Calculated properties

SrGeO3 perovskite, stress-free, space group I4/mcm, pseudocubic axes a ≤ b ≤ c by DFT (PBEsol) (remark: the same calculation in r2SCAN+rVV10 missed its lab check; its symmetry isn't settled; the gap is narrow, which makes responses unsure) => soft-mode fraction of the ionic dielectric constant along a 0.20, ratio of the soft-mode dielectric strength to the ionic permittivity along b 0.19, ratio of the soft-mode dielectric strength to the ionic permittivity along c 0.83